{"formula": "Mg2CoN2", "sg": "C2/m", "xc": "r2SCAN", "ΔEf [eV atom⁻¹]": -0.56}
{"formula": "Ti₅Zn₆Zr", "sg": "Immm, no. 71", "xc": "r2SCAN", "ΔEf [eV atom⁻¹]": -0.23}
{"formula": "Ga₆Sc₂Y", "sg": "P6/mmm, no. 191", "xc": "r2SCAN", "ΔEf [eV atom⁻¹]": -0.63}
{"formula": "CoSe₄Ti", "sg": "P2/m, no. 10", "xc": "r2SCAN+rVV10", "ΔEf [eV atom⁻¹]": -0.74}
{"formula": "C10H6N2O4S2", "sg": "P21/c", "xc": "r2SCAN+rVV10", "ΔEf [eV atom⁻¹]": -0.26}
{"formula": "Mg₃Pd₁₂Zr", "sg": "P4/mmm, no. 123", "xc": "r2SCAN", "ΔEf [eV atom⁻¹]": -0.57}
{"formula": "As₆Ba₂Cu₇O₂₄", "sg": "P-1, no. 2", "xc": "r2SCAN+U", "ΔEf [eV atom⁻¹]": -1.51}
{"formula": "CoN₃Sr", "sg": "Cmcm, no. 63", "xc": "r2SCAN", "ΔEf [eV atom⁻¹]": -0.37}
{"formula": "Li6Y(BO3)3", "sg": "P21/c", "xc": "r2SCAN", "ΔEf [eV atom⁻¹]": -2.67}
{"formula": "FePt2Au", "sg": "R-3m", "xc": "r2SCAN", "ΔEf [eV atom⁻¹]": -0.15}
{"formula": "Tl3TbAc2Te6", "sg": "C2/m", "xc": "r2SCAN+rVV10", "ΔEf [eV atom⁻¹]": -1.29}
{"formula": "NiRh₂Y₂", "sg": "Immm, no. 71", "xc": "r2SCAN", "ΔEf [eV atom⁻¹]": -0.66}
{"formula": "KNd(NH2)4", "sg": "C2/c", "xc": "r2SCAN", "ΔEf [eV atom⁻¹]": -0.57}
{"formula": "Cu₂Mn₂O₇", "sg": "C2/c, no. 15", "xc": "r2SCAN+U", "ΔEf [eV atom⁻¹]": -1.09}
{"formula": "IrNbNiV", "sg": "Pmmm, no. 47", "xc": "r2SCAN", "ΔEf [eV atom⁻¹]": -0.39}
{"formula": "Ga₂Sc₂Zn₃", "sg": "C2/m, no. 12", "xc": "r2SCAN", "ΔEf [eV atom⁻¹]": -0.46}
{"formula": "AlNaNbO₁₂P₃", "sg": "R3c, no. 161", "xc": "r2SCAN", "ΔEf [eV atom⁻¹]": -2.69}
{"formula": "CuC₁₀N₃H₉Cl₂", "sg": "C2, no. 5", "xc": "r2SCAN+rVV10", "ΔEf [eV atom⁻¹]": -0.13}
{"formula": "CaPt3Si2", "sg": "C2/m", "xc": "r2SCAN", "ΔEf [eV atom⁻¹]": -0.99}
{"formula": "K2NpI4Cl2", "sg": "C2/m", "xc": "r2SCAN+rVV10", "ΔEf [eV atom⁻¹]": -1.69}
{"formula": "ReRuV₄", "sg": "P4/mmm, no. 123", "xc": "r2SCAN", "ΔEf [eV atom⁻¹]": -0.39}
{"formula": "ordered K₁.₅Na₀.₅PuO₃", "sg": "C2/m, no. 12", "xc": "r2SCAN", "ΔEf [eV atom⁻¹]": -2.58}
{"formula": "AcRbSe₂", "sg": "R-3m, no. 166", "xc": "r2SCAN+rVV10", "ΔEf [eV atom⁻¹]": -2.09}
{"formula": "CrSe₂Sn", "sg": "P1, no. 1", "xc": "r2SCAN", "ΔEf [eV atom⁻¹]": -0.52}
{"formula": "Ga₄MgSn", "sg": "P-1, no. 2", "xc": "r2SCAN", "ΔEf [eV atom⁻¹]": 0.03}
{"formula": "Br₆InLiSr₂", "sg": "R3, no. 146", "xc": "r2SCAN+rVV10", "ΔEf [eV atom⁻¹]": -1.87}
{"formula": "CrTiV₄", "sg": "P4/mmm, no. 123", "xc": "r2SCAN", "ΔEf [eV atom⁻¹]": 0.03}
{"formula": "ClEuHfO₃", "sg": "C2/m, no. 12", "xc": "r2SCAN", "ΔEf [eV atom⁻¹]": -3.32}
{"formula": "CaLa2Co2", "sg": "Cmmm", "xc": "r2SCAN", "ΔEf [eV atom⁻¹]": 0.03}
{"formula": "CaIr₂O₆", "sg": "Pnma, no. 62", "xc": "r2SCAN", "ΔEf [eV atom⁻¹]": -1.41}
{"formula": "Fr₃H₆Ir", "sg": "Fm-3m, no. 225", "xc": "r2SCAN", "ΔEf [eV atom⁻¹]": -0.39}
{"formula": "Mn₃NbNi₂O₂₄P₆", "sg": "P1, no. 1", "xc": "r2SCAN+U", "ΔEf [eV atom⁻¹]": -2.30}